Calculated properties

compound; system; theory; remark; E_TS(covered) − E_TS(clean), both relative to the gas phase [eV]
dissociation of adsorbed HCOOH into adsorbed HCOO and H on Mo(321) with 2.4 preadsorbed Cp ligands per nm²; 1.67 nm² cell; RPBE//rev-vdW-DF2; "the layer has a lower arrangement that the search missed; the clean surface's cell may differ in width"; -0.03
reaction MoH2Cp2* → MoH2(cyclo[CCHCHCHCH])(Cp)* + H* on Si-terminated tetragonal MoSi2(112) precovered with 3.6 N(CH3)2 per nm²; 1.65 nm² cell; rev-vdW-DF2; "this method missed its lab check on clean surfaces' barriers; it binds differently on the clean surface"; 0.95
HCHO* → HCO* + H* on Rh(111) at a MeCp precoverage of 1.9 nm⁻²; 1.57 nm² cell; r²SCAN+rVV10//rev-vdW-DF2; "the same calculation in rev-vdW-DF2 missed its lab check on clean surfaces' barriers; the slab's lower magnetic state isn't used; the clean surface's cell may differ in width"; -0.02
SiH2SiH2* → 2 SiH2* on O-precovered, Si-terminated Mo3Si(110) (5.9 O nm⁻²); 1.35 nm² cell; RPBE//rev-vdW-DF2; "the saddle has no imaginary mode on a rigid slab; the layer rearranges into a higher form than its reference, and a lower one may exist"; 0.05
reaction Co(Me-amd)2* → Co(CH3NC(CH3)NCH2)(Me-amd)* + H* on Co/Si-terminated CoSi(100) precovered with 2.6 N(CH3)2 per nm²; 1.56 nm² cell, Me-amd: N,N'-dimethylacetamidinate; r²SCAN+rVV10//rev-vdW-DF2; "the same calculation in rev-vdW-DF2 missed its lab check on clean surfaces' barriers; the clean surface was searched harder than the layer; the slab's lower magnetic state isn't used; may be bound too weakly, as this method favours another spin; it binds differently on the clean surface"; 2.34
Ru(acac)2(CO)2* → Ru(CH3C(O)CHC(CH2)O)(acac)(CO)2* + H* on Ru(0001) with 5.7 CO nm⁻² preadsorbed; 1.59 nm² cell, acac: acetylacetonate; RPBE//rev-vdW-DF2; -; 1.49
dissociation of adsorbed AlH(CH3)2 into adsorbed AlH(CH3) and CH3 on the Al/Ni-terminated NiAl(110) surface bearing 2.4 cyclopentadienyl (Cp) per nm²; 1.64 nm² cell; rev-vdW-DF2; "this method missed its lab check on clean surfaces' barriers; the search may have missed a lower arrangement of the layer; the clean surface's cell may differ in width"; 0.29
CH* decomposition to C* and H* over oxygen-covered Ir(111) (9.7 O adatoms per nm²); 1.03 nm² cell; optB88-vdW//rev-vdW-DF2; "the same calculation in rev-vdW-DF2 missed its lab check on clean surfaces' barriers; the barrier may be too high, as the path starts above the reactants' lowest state; the layer rearranges into a higher form than its reference, and a lower one may exist; the search may have missed a lower arrangement of the layer"; 1.67
surface step SiCl4* → SiCl3* + Cl* on the Ni termination of δ-Ni2Si(100) (cell axes b < a < c) covered beforehand with 2.9 PF3 per nm²; 1.05 nm² cell; RPBE//rev-vdW-DF2; "the layer rearranges into a higher form than its reference, and a lower one may exist; the saddle is mainly another motion than the bond's breaking; the clean surface's value is doubtful"; 0.80
SiCl4* → SiCl3* + Cl* on Ni-precovered, Si-terminated NiSi2(111) (15.6 Ni/nm²); 1.15 nm² cell; r²SCAN+rVV10//rev-vdW-DF2; "the same calculation in rev-vdW-DF2 missed its lab check on clean surfaces' barriers; DFT didn't follow the whole path; it binds differently on the clean surface"; -0.97
reaction Ti(N(CH3)2)3(Cp)* → Ti(N(CH3)2)3* + (Cp)* on Si-terminated C54-TiSi2(111) precovered with 13.2 H per nm²; 1.82 nm² cell; RPBE//rev-vdW-DF2; "the surface itself rearranges; counts from the reactant's rearranged layer; the top may be too high, as its layer is in a higher form than the reactant's; the search may have missed a lower arrangement of the layer; may include a further rebuilding of the surface; it binds differently on the clean surface"; 0.72
Al(CH3)2Cl* → Al(CH3)2* + Cl* on Al-terminated RuAl(100) with 2.5 EtCp nm⁻² preadsorbed; 1.61 nm² cell; RPBE//rev-vdW-DF2; "the saddle has no imaginary mode on a rigid slab; the layer rearranges into a higher form than its reference, and a lower one may exist; the search may have missed a lower arrangement of the layer; the clean surface's cell may differ in width; it binds differently on the clean surface; the top lies below the separated reactants or products"; 1.34
the reaction Si2Cl6* → SiCl2SiCl3* + Cl* on Si-terminated NbSi2(10-12) precovered with 13.7 F per nm²; 1.53 nm² cell; optB88-vdW//rev-vdW-DF2; "the same calculation in rev-vdW-DF2 missed its lab check on clean surfaces' barriers; the surface itself rearranges; may include a further rebuilding of the surface; it binds differently on the clean surface"; 1.59
reaction AlH(CH3)2* → AlH(CH3)* + CH3* on the Al/Ir termination of IrAl(110) precovered by CH3 at 7.8 per nm²; 1.02 nm² cell; rev-vdW-DF2; "this method missed its lab check on clean surfaces' barriers; the saddle has no imaginary mode on a rigid slab; the surface itself rearranges; the layer rearranges into a higher form than its reference, and a lower one may exist; the clean surface was searched harder than the layer; it binds differently on the clean surface"; 3.65
reaction Ni(dmap)2* + H* → Ni(dmap)* + Hdmap* on Ni/Si-terminated NiSi(111) precovered with 2.6 H per nm²; 1.54 nm² cell, Hdmap: 1-dimethylamino-2-propanol, dmap: 1-dimethylamino-2-propoxide; rev-vdW-DF2; "this method missed its lab check on clean surfaces' barriers; the barrier may be far too high, as the path may not begin at the reactant's lowest pose; the clean surface's value is doubtful; the barrier may be too low, as DFT didn't follow the whole path; the clean surface was searched harder than the layer; the clean surface's cell may differ in width"; 0.36
reaction Al(dmap)(CH3)2* → Al(dmap)(CH3)* + CH3* on Al-terminated θ-CuAl2(001) precovered with 3.3 dmap per nm²; 1.83 nm² cell, dmap: 1-dimethylamino-2-propoxide; rev-vdW-DF2; "this method missed its lab check on clean surfaces' barriers; the surface itself rearranges; the layer rearranges into a higher form than its reference, and a lower one may exist; it binds differently on the clean surface; the clean surface's cell may differ in width"; 3.03
reaction CoCp(CO)2* → Co(CO)2* + (Cp)* on Si-terminated CoSi2(111) precovered with 2.0 (Cp) per nm²; 1.49 nm² cell; RPBE//rev-vdW-DF2; "the layer rearranges into a higher form than its reference, and a lower one may exist; the search may have missed a lower arrangement of the layer; DFT didn't follow the whole path; the clean surface's value is doubtful"; 0.75
reaction Si2H6* → SiH3SiH2* + H* on Si-terminated MnP-type RhSi(011) (axes b < a < c) precovered with 4.4 PF3 per nm²; 1.58 nm² cell; r²SCAN+rVV10//rev-vdW-DF2; "the same calculation in rev-vdW-DF2 missed its lab check on clean surfaces' barriers; the clean surface was searched harder than the layer; it binds differently on the clean surface; the top lies below the separated reactants or products"; 0.65
SiH2Cl2* → SiHCl2* + H* on Cl-precovered, Si-terminated TaSi2(10-12) (9.2 Cl/nm²); 1.53 nm² cell; r²SCAN+rVV10//rev-vdW-DF2; "the same calculation in rev-vdW-DF2 missed its lab check on clean surfaces' barriers; the layer has a lower arrangement that the search missed; the barrier may be too high, as the path starts above the reactants' lowest state; the surface itself rearranges; counts from the reactant's rearranged layer; the top may be too high, as its layer is in a higher form than the reactant's; may include a further rebuilding of the surface; the layer is metastable; it binds differently on the clean surface"; 3.00